First-principles data

When monoclinic AlIn3Se4 in #8 is calculated with HSE06+D3(BJ), the calculated band gap is 1.50 eV.

When PdPtSi2S6 in Cm is calculated with rev-vdW-DF2, the calculated band gap is 1.13 eV.

When monoclinic Mo5Ag in #10 is calculated with HISS, the calculated band gap is 0.00 eV.

We ran HSE06 hybrid DFT on the (0 1 0) facet of monoclinic Ba2GaSnAs in #11 (d_slab = 6.9 Å) and found that its calculated band gap is 0.18 eV.

We ran HLE16 on the (0 1 0) facet of monoclinic KSnH in #11 (d_slab = 9.2 Å) and found that its calculated band gap is 0.46 eV.

We ran r2SCAN meta-GGA on the (1 1 0) facet of monoclinic K2VBr6 in #12 (d_slab = 11.7 Å) and found that its calculated band gap is 0.55 eV.

We ran N12 on the (1 1 0) facet of tetragonal Y5Ir4In in #123 (d_slab = 4.7 Å) and found that its calculated band gap is 0.00 eV.

We ran vdW-DF3-opt1 on the (0 0 1) facet of orthorhombic RhSb in #62 (d_slab = 12.6 Å) and found that its calculated band gap is 0.00 eV.

When the (1 0 1) facet of tetragonal Ba4SnP in #123 (d_slab = 4.6 Å) is calculated with r2SCAN meta-GGA, the calculated band gap is 0.00 eV.

We ran HSE06 hybrid DFT on the (11-20) facet of hexagonal ZrNb3N4 in #187 (d_slab = 4.5 Å) and found that its calculated band gap is 0.00 eV.

When orthorhombic Fe5Pt2PdNi2 in #47 is calculated with HSE06 hybrid DFT, the calculated band gap is 0.00 eV.

We ran HISS+SOC on the (1 0 0) facet of tetragonal LaIr2SnSb in #129 (d_slab = 6.6 Å) and found that its calculated band gap is 0.00 eV.

When the (10-10) surface of CaO in P63/mmc (10.3 Å film) is calculated with DFT (PBEsol), the calculated band gap is 2.63 eV. Experiment gives bulk CaO (Fm-3m) a band gap of 7.0 eV.

When cubic ZrAu2Al in #225 is calculated with DFT (PBEsol), the calculated band gap is 0.00 eV.

When Hf3ZrC4 in P4/mmm is calculated with DFT (PBEsol), the calculated band gap is 0.00 eV.

When the (1 0 0) facet of tetragonal Pt4Cu5 in #139 (d_slab = 11.8 Å) is calculated with HSE06 hybrid DFT, the calculated band gap is 0.00 eV.